Computed values

Task: estimate the r²SCAN result for Cs2Pb2IBr5 [I4/mmm].
Answer: atomic volume 43.3 Å³/atom

Task: estimate the PBE result for the (100) surface of Pb5S4Se [Immm] (8.6 Å film).
Answer: average nearest-neighbor distance ⟨dNN⟩ 2.777 angstrom, distance between the top and bottom atomic planes of the slab 6.569 angstrom and minimum atomic pair distance r_min 2.753 angstrom

Q: What does PET-OMat-S (machine-learned potential) give for a neutral S vacancy (next to 5 Mg and 1 Zn) in ordered Mg₀.₈Zn₀.₂S [C2/m, No. 12] (30-atom cell, from the pure elements)?
A: The E_form is 3.12 eV.

Q: What does SevenNet-0 (machine-learned potential) give for NaLiSc2F8 [P2/m]?
A: The atomic volume is 12.2 Å³/atom.

Task: estimate the optB88-vdW result for Sb substituting for S (site 1 of 6) in PdTiMoS6 [Cm] (1 in 30) (remark: doubtful: it includes the strain energy of another functional's geometry).
Answer: substitutional energy 1.29 eV

Task: estimate the PW91 result for Bi substituting for Sn in La3Sn [Pm-3m] (1 in 8) (remark: doubtful: it includes the strain energy of another functional's geometry).
Answer: substitutional energy -0.14 eV

Q: What does PBEsol give for the (10-10) surface of 4H-SiC [P63mc] (5.3 Å film, hydrogen-capped)?
A: The VBM depth below vacuum is 5.08 eV.

Task: estimate the PBEsol result for ScBiO₂Se [Cmcm, No. 63].
Answer: enthalpy of formation -1.96 eV atom⁻¹

Task: estimate the PBE+D3(BJ) result for the zirconium titanium tin selenide ZrTiSn₂Se₈ [P2/m, No. 10].
Answer: cell length a 5.918 angstrom, b-axis length 3.718 angstrom, c-axis lattice parameter 13.26 angstrom, density 5.741 g cm⁻³, average nearest-neighbor distance ⟨dNN⟩ 2.646 angstrom and β (conventional cell) 91.22 deg

Task: estimate the r²SCAN result for the scandium aluminum indium nitride Sc₃AlInN₅ [Cmcm, No. 63].
Answer: average distance from Al to its 6 nearest neighbors 2.174 angstrom

Q: What does revPBE give for the (010) surface of SnGeO4 [P21/c] (7.0 Å film)?
A: The EA is 6.36 eV.

Task: estimate the PBE result for S substituting for I in AgI [I-4m2] (under +3% of biaxial strain in the (001) plane, 1 in 16).
Answer: cell length a 4.827 angstrom, c-axis lattice parameter 6.133 angstrom, average bond length at the dopant site (4 nearest neighbors) 2.451 angstrom and volume change per atom -2.864 %

Task: estimate the HSE06 result for the cesium mercury cadmium telluride Cs₄HgCdTe₂ [R3̄m, No. 166] (under -2% of biaxial strain in the (0001) plane ({111} on the underlying cubic axes)).
Answer: calculated width of the largest electronic gap close to EF 2.269 eV and calculated energy separation between the highest filled and lowest empty states 2.269 eV

Q: What does PBE+D4 give for a freestanding sheet of magnesium iodide MgI₂?
A: The VBM depth below vacuum is 6.47 eV.

Task: estimate the rev-vdW-DF2 result for GeBiSbTe4 [C2/m].
Answer: conduction-band effective mass 0.10 m0

Q: What does PBEsol give for the (100) surface of Ti₇C₂N₅ [C2/m, No. 12] (9.4 Å film)?
A: The electronic density of states near the Fermi level (within about 0.2 eV) is 0.334 states/eV per atom.